Calculations on MnFe2 (Fmmm) with DFT (PBE) yield an average DOS within approximately ±0.2 eV of the Fermi level of 1.094 states/eV per atom, an average electron speed at the Fermi level of 3.090 10⁵ m/s, a spin polarization ratio near the Fermi energy of 47.87 % and a largest local spin magnetic moment μ_spin of 2.137 μ_B.
With DFT (r2SCAN), we obtain for monoclinic RuNiSi4 (100) (C2/m, No. 12) (12.5-Å-thick slab) (remark: doubtful: it includes the strain energy of another functional's geometry) a γ_surf of 1.33 J m⁻².
With DFT (PBE), we obtain for tetragonal Pb2MoWO8 (I-4, No. 82) a bulk modulus of 65 GPa.
Experiment gives AlAs (F-43m) an ionisation energy of 6 eV. With DFT (PBEsol), we obtain for zinc-blende aluminum arsenide (110) (F-43m, No. 216) (6.1-Å-thick slab) an ionization potential (IP) of 5.43 eV.
Calculations on trigonal HgZnS2 (P3m1, No. 156) with DFT (PBEsol) yield a bulk modulus of 66 GPa.
With PET-MAD-S 1.6 (machine-learned potential), we obtain for tetragonal Au6InSn (P4/mmm, No. 123) an atomic volume of 18.9 Å³/atom.
With HSE06@PBE, we obtain for a neutral antimony antisite on the arsenic site (Sb_As) in orthorhombic Al3AsSb2 (Imm2, No. 44) (cell size N_atoms = 30) a calculated widest band gap in the vicinity of the Fermi level of 1.594 eV and a calculated gap between the highest occupied and lowest unoccupied levels of 1.594 eV.
With HSE06@PBE, we obtain for CuPt-ordered InGaP2 (11-20) (6.0-Å-thick slab) an electron affinity of 4.52 eV.